DFT results

Ag₂GaAlSe₄ (space group I4̄, no. 82) by PBEsol, with HSE06's band energies => weighted electron mobility, the mobility times the density-of-states mass to the power 3/2 44 cm²/(V s), electron mobility along c 820 cm²/(V s)
TbZnPO (space group P4/nmm, no. 129) by PBEsol, with HSE06's band energies => weighted electron mobility, the mobility times the density-of-states mass to the power 3/2 27 cm²/(V s), electron mobility along c, where the crystal is tetragonal, trigonal or hexagonal 30 cm²/(V s)